Ba3NiSn2O9 [P-3m1] / r²SCAN+U / minimum Ni–O interatomic distance 1.99 Å / minimum Sn–O interatomic distance 2.05 Å / minimum Ba–O interatomic distance 2.83 Å
Ca₃In₂Sn₄ [C2/m, #12] / r2SCAN / minimum In–Sn interatomic distance 2.88 Å / smallest tin–tin separation d_min 2.92 Å / minimum Ca–Sn interatomic distance 3.17 Å
ordered Sc₃GeTe₀.₅S₁.₅ [C2/m, #12] / r2SCAN / minimum Sc–S interatomic distance 2.57 Å / minimum Sc–Ge interatomic distance 2.68 Å / minimum Sc–Te interatomic distance 2.87 Å
Ti₂CoIrSb₂ [Pm, #6] / r2SCAN / minimum Ti–Co interatomic distance 2.50 Å / minimum Co–Sb interatomic distance 2.52 Å / minimum Ti–Ir interatomic distance 2.61 Å
C₇H₁₀CuF₆NS₂ [C2/c, #15] / r²SCAN+rVV10 / minimum H–C interatomic distance 1.09 Å / minimum N–C interatomic distance 1.31 Å / minimum C–F interatomic distance 1.35 Å / minimum C–S interatomic distance 1.72 Å / minimum Cu–C interatomic distance 1.94 Å
MnCmGeO5 [P-1] / r²SCAN+U / minimum Ge–O interatomic distance 1.74 Å / minimum Mn–O interatomic distance 1.87 Å / closest curium–oxygen separation 2.30 Å
Y₅As₂O₁₀Br [C2/m, #12] / r2SCAN / minimum As–O interatomic distance 1.75 Å / minimum Y–O interatomic distance 2.21 Å / minimum As–Br interatomic distance 3.12 Å
ordered Ta₀.₅Nb₀.₅ [Cmmm, #65] / r2SCAN / minimum Ta–Nb interatomic distance 2.86 Å
Sc3PdGa3Si2 [P-62m] / r2SCAN / minimum Ga–Si interatomic distance 2.52 Å / minimum Pd–Ga interatomic distance 2.60 Å / minimum Sc–Pd interatomic distance 2.77 Å
Zr₂TcIr [Fm-3m, #225] / r2SCAN / minimum Zr–Ir interatomic distance 2.84 Å / minimum Zr–Tc interatomic distance 2.84 Å
Au₆Zn₂Sn [C2/m, #12] / r2SCAN / minimum Au–Zn interatomic distance 2.67 Å / minimum Au–Sn interatomic distance 2.83 Å
LaNi₅Si₃ [Cmcm, #63] / r2SCAN / minimum Ni–Si interatomic distance 2.22 Å / minimum La–Si interatomic distance 3.15 Å
Cu₂Zn₅ [C2/c, #15] / r2SCAN / minimum Cu–Zn interatomic distance 2.56 Å / smallest zinc–zinc separation d_min 2.61 Å
La₂CuGeN [P2₁/m, #11] / r2SCAN / minimum Cu–N interatomic distance 1.95 Å / minimum La–N interatomic distance 2.36 Å / minimum Cu–Ge interatomic distance 2.44 Å
CaSc4 [I4/mmm] / r2SCAN / smallest scandium–scandium separation d_min 3.18 Å / smallest calcium–calcium separation d_min 3.46 Å
Rb₃OsO₄(OH)₂ [P2₁/m, #11] / r2SCAN / minimum O–H interatomic distance 0.97 Å / minimum Os–O interatomic distance 1.77 Å / minimum Rb–O interatomic distance 2.76 Å
SrCdB₂O₅ [C2/c, #15] / r2SCAN / minimum B–O interatomic distance 1.35 Å / minimum Cd–O interatomic distance 2.25 Å / minimum Sr–O interatomic distance 2.50 Å
ZrRhIr₂ [P4/mmm, #123] / r2SCAN / smallest iridium–iridium separation d_min 2.78 Å / minimum Zr–Rh interatomic distance 2.78 Å
half-Heusler HoPtSb / r2SCAN / minimum Ho–Pt interatomic distance 2.84 Å / minimum Pt–Sb interatomic distance 2.84 Å
Hg5O4Br2 [Ibam] / r2SCAN / minimum Hg–O interatomic distance 2.04 Å / minimum Hg–Br interatomic distance 3.02 Å
La₃Ir₂Sn₇ [Cmmm, #65] / r2SCAN / minimum Ir–Sn interatomic distance 2.58 Å / minimum La–Sn interatomic distance 3.31 Å
Au₆InSb [P4/mmm, #123] / r2SCAN / smallest gold–gold separation d_min 2.95 Å / minimum Au–In interatomic distance 2.95 Å / minimum Au–Sb interatomic distance 2.95 Å
VBr₃F₆ [P-1, #2] / r²SCAN+rVV10 / minimum V–F interatomic distance 1.74 Å / minimum Br–F interatomic distance 2.28 Å / smallest bromine–bromine separation d_min 2.31 Å
Zr₄ZnGa₃ [Pmm2, #25] / r2SCAN / minimum Zn–Ga interatomic distance 2.50 Å / smallest gallium–gallium separation d_min 2.52 Å / minimum Zr–Ga interatomic distance 2.81 Å / minimum Zr–Zn interatomic distance 2.82 Å